cobalt (space group P6_3/mmc, #194), (40-43)-oriented surface, unreconstructed, terrace ending in a close pair of planes, vicinal to (10-11), second lowest-energy edge termination in PBEsol, whose least coordinated atom is Co with 6 neighbours by RPBE on rescaled PBEsol geometries (remark: not checked against measurements) -> vacuum work function 4.4 eV [measured: Co (phase not stated): work function 5 eV (clean surface in vacuum)]
Au(111) with its surface lattice biaxially expanded by 3% by PBEsol -> vacuum work function 5.2 eV